| crystal | case | functional | remark | total energy change on polarization reversal with the dopant configuration frozen [meV per formula unit] | half the switched polarization along c [μC/cm2] |
|---|---|---|---|---|---|
| polar orthorhombic HfO2 with Ti substituting for 6.25% of the cations | (111) layer under equibiaxial strain of -2%, one Hf30Ti2O64 special quasi-random cell, domain-wall-free switching with interchange of spacer and polar sublayers | r2SCAN | not checked against measurements | 0.0 | 56.9 |
| polar orthorhombic HfO2 with Sn substituting for 6.25% of the cations | (111) layer under equibiaxial strain of -2%, one Hf30Sn2O64 special quasi-random cell, domain-wall-free switching with interchange of spacer and polar sublayers | r2SCAN | not checked against measurements | 0.0 | 55.2 |
| HfO2 (polar orthorhombic Pca2₁) doped with Ca on 6.25% of the cation sublattice and charge-balanced by vacancies on 3.12% of O sites | (001) layer under equibiaxial strain of 0%, one Hf30Ca2O62 special quasi-random cell, domain-wall-free switching with interchange of spacer and polar sublayers | r2SCAN | not checked against measurements | 43.3 | 45.1 |
| Hf0.5Zr0.5O2 (polar orthorhombic Pca2₁) doped with Sr on 3.12% of the cation sublattice and charge-balanced by vacancies on 1.56% of O sites | (001) layer under equibiaxial strain of +3%, one Zr16Hf15SrO63 special quasi-random cell, domain-wall-free switching with interchange of spacer and polar sublayers | LDA | not checked against measurements | 10.3 | 42.3 |
| polar orthorhombic ZrO2 doped with 6.25% Sc (cation-site basis) with both compensating (1.56%) and uncompensated (3.12%) vacancies on the O sites | stress-free, one Zr30Sc2O61 SQS, homogeneous ferroelectric reversal along the tetragonal-mediated path | PBEsol | not checked against measurements | 9.4 | 50.2 |
| polar orthorhombic (Pca21) Hf0.5Zr0.5O2 with Ba on 3.12% of the cation sites and Ta on 6.25% of the cation sites | stress-free, one quasi-random Zr15Hf14Ta2BaO64 cell, uniform polarization reversal through the tetragonal structure | r2SCAN | not checked against measurements | -8.1 | 51.6 |
| polar orthorhombic ZrO2 with Sn substituting for 6.25% of the cations | (001) layer under equibiaxial strain of +2%, one Zr30Sn2O64 special quasi-random cell, domain-wall-free polarization reversal through the tetragonal phase | r2SCAN+rVV10 | not checked against measurements; the tetragonal structure is no minimum here, so the path may pass by others | 2.0 | 41.5 |
| polar orthorhombic Hf0.25Zr0.75O2 with Si substituting for 3.12% of the cations | stress-free cell, one SQS of composition Zr24Hf7SiO64, uniform +P to -P reversal, polar ↔ spacer layers | LDA | not checked against measurements | 1.0 | 51.5 |